{"compound": "BaPt2Be2", "space_group": "I4/mmm", "method": "GGA-PBE", "density [g/cc]": 9.78, "E_compound − E_competing phases [meV per atom]": 140, "cohesive energy per atom [eV atom⁻¹]": 4.62, "density of states at the Fermi energy [per eV per atom]": 0.40}
{"compound": "h-ZrRuP", "space_group": "P-62m", "method": "r²SCAN", "formation energy from the elements [eV atom⁻¹]": -1.2}
{"compound": "tetragonal Cs2K2OI2", "space_group": "I4/mmm, No. 139", "method": "HSE", "calculated minimum vertical gap between the valence and conduction bands [eV]": 2.73}
{"compound": "hexagonal Ti3V3Si2B", "space_group": "P-62m, No. 189", "method": "r²SCAN", "bulk modulus B0 [GPa]": 163}
{"compound": "monoclinic Li11Co2N7", "space_group": "C2, No. 5", "system": "no spin", "method": "r²SCAN", "calculated minimum vertical gap between the valence and conduction bands [eV]": 0.48}
{"compound": "chromite (FeCr2O4)", "method": "r²SCAN", "largest local moment [Bohr magnetons]": 3.22, "μ_0M_s [T]": 0.32, "experimental value": "saturation moment per atom 0.11 μB (spinel)"}
{"compound": "monoclinic KAuBr4", "space_group": "P2_1/c, No. 14", "method": "r²SCAN", "formation energy from the elements [eV atom⁻¹]": -0.9}
{"compound": "SrCaMn2P4", "space_group": "Amm2", "method": "r²SCAN", "density [g/cc]": 3.66, "cohesive energy per atom [eV atom⁻¹]": 3.96}
{"compound": "CsVN2", "space_group": "C2/c", "method": "r2SCAN+rVV10", "density [g/cc]": 3.98, "E_compound − E_competing phases [meV per atom]": 166, "cohesive energy per atom [eV atom⁻¹]": 4.69}
{"compound": "La2YGe6", "space_group": "Pmm2", "method": "r²SCAN", "formation energy from the elements [eV atom⁻¹]": -0.7}
{"compound": "LiAcSiO4", "space_group": "Pbcn", "method": "HSE", "volume [Å³/atom]": 12}
{"compound": "hexagonal TaFeB", "space_group": "P-62m, No. 189", "method": "GGA-PBE", "G-modulus [GPa]": 172, "Young's modulus [GPa]": 426}